First-principles data

* CsLi5Se3 (P4/nmm): DFT-PBE magnetic moment 0.00 μB per atom
* Cr3Ni2Si (I41/a): r2SCAN+rVV10 magnetic moment 0.00 μB per atom
* SiNH (P213): DFT-PBE magnetic moment 0.00 μB per atom
* Fr3Ra2SbBr4 (P-3m1): r2SCAN+rVV10 magnetic moment 0.00 μB per atom
* CuFe2AuTe4 (I-42m): DFT-r2SCAN magnetic moment 0.00 μB per atom
* BaCaBiScO6 (F-43m): DFT-r2SCAN magnetic moment 0.00 μB per atom
* Mn2Fe(CN)6 (P-31m): DFT-r2SCAN magnetic moment 0.00 μB per atom
* MgMoO3(SeO3) (P21): r2SCAN+U magnetic moment 0.00 μB per atom
* BN2S2OF7 (P21/m): r2SCAN+D4 magnetic moment 0.00 μB per atom
* CeCuSbF (P4/nmm): DFT-r2SCAN magnetic moment 0.00 μB per atom
* Th3Si5 (P-62m): DFT-PBE magnetic moment 0.00 μB per atom
* Mn2SnSeS3 (Amm2): DFT-HSE06 magnetic moment 0.00 μB per atom
* Cu2Ti2O5 (C2/m): DFT-HSE06 magnetic moment 0.00 μB per atom
* AcBr3 (P63/mmc): r2SCAN+D4 magnetic moment 0.00 μB per atom
* EuZrF6 (Fm-3m): DFT-PBE magnetic moment 0.88 μB per atom
* Na13Ca2U2P3 (P-3m1): DFT-r2SCAN magnetic moment 0.00 μB per atom